compound & symmetry & system & functional & result \\
\hline
CaLa2PtO6 & P21/c & (010) surface, ending in O over O and La & r2SCAN & outer atoms move out from slab middle (O) -0.37 Å \\
Rb2Se3 & Cmc21 & (010) surface, ending in Se over 2 Se & r2SCAN+rVV10 & outer atoms move out from slab middle (Se) 0.07 Å \\
CsCl-type nickel monoaluminide & - & (100)-oriented surface, terminated by a half-occupied layer of Al over Ni & r2SCAN & outer atoms move out from slab middle (Al) -0.14 Å \\
Y3SiTe2 & Immm & (011) surface, ending in half a plane of Y over Te & r2SCAN+rVV10 & outer atoms move out from slab middle (Y) -0.51 Å \\
hexagonal ditungsten trinitride & - & (0001)-oriented surface, terminated by N over W & r2SCAN+rVV10 & outer atoms move out from slab middle (N) 0.00 Å \\
BaCrF$_{6}$ & #12 & (11-1)-oriented surface, terminated by 2 F over BaCrF$_{2}$ & r2SCAN+U & outer atoms move out from slab middle (F) 0.01 Å \\
A15 Mo3Si & Pm-3n & (211) surface, ending in Mo over MoSi & r2SCAN & outer atoms move out from slab middle (Mo) -0.22 Å \\
half-Heusler MgCuSn & - & (110)-oriented surface, terminated by MgCuSn over MgCuSn & r2SCAN & outer atoms move out from slab middle (Mg) -0.04 Å; outer atoms move out from slab middle (Cu) -0.09 Å; outer atoms move out from slab middle (Sn) 0.04 Å \\
La$_{2}$CrO$_{6}$ & #15 & (20-1)-oriented surface, terminated by 2 O over O & r2SCAN & outer atoms move out from slab middle (O) 0.04 Å \\
PuWC$_{2}$ & #62 & (001)-oriented surface, terminated by C over W & r2SCAN & outer atoms move out from slab middle (C) -0.19 Å \\
Hf$_{2}$NiP & #11 & (10-1)-oriented surface, terminated by NiP over 2 Hf & r2SCAN & outer atoms move out from slab middle (Ni) -0.15 Å; outer atoms move out from slab middle (P) -0.12 Å \\
EuGe2 & Cmmm & (110) surface, ending in half a plane of Eu over Ge & r2SCAN & outer atoms move out from slab middle (Eu) -0.57 Å \\
YAg$_{3}$P$_{2}$S$_{8}$ & #15 & (100)-oriented surface, terminated by S over Ag, S and S & r2SCAN & outer atoms move out from slab middle (S) 0.03 Å \\
ZrCr2 & Cmcm & (110) surface, ending in Zr2Cr over 2 Cr & r2SCAN & outer atoms move out from slab middle (Cr) 0.05 Å; outer atoms move out from slab middle (Zr) -0.13 Å \\
Sc$_{6}$C$_{2}$NS$_{3}$ & #12 & (001)-oriented surface, terminated by a half-occupied layer of S over 3 Sc & r2SCAN & outer atoms move out from slab middle (S) -0.08 Å \\
CuZnGaSe$_{3}$ & #8 & (010)-oriented surface, terminated by CuZnGaSe$_{3}$ over CuZnGaSe$_{3}$ & r2SCAN & outer atoms move out from slab middle (Cu) -0.55 Å; outer atoms move out from slab middle (Zn) -0.52 Å; outer atoms move out from slab middle (Ga) -0.53 Å \\